First-principles data

* Zr2N2Se [P-3m1, no. 164]: r2SCAN distance to the convex hull 13 meV/atom, E_coh per atom 6.58 eV per atom, theoretical density 6.26 g/cm3
* Cu2CdI2Br2 [P2, no. 3]: r2SCAN+rVV10 distance to the convex hull 78 meV/atom, E_coh per atom 2.69 eV per atom, theoretical density 5.27 g/cm3, DFT+SOC formation energy -0.473 eV per atom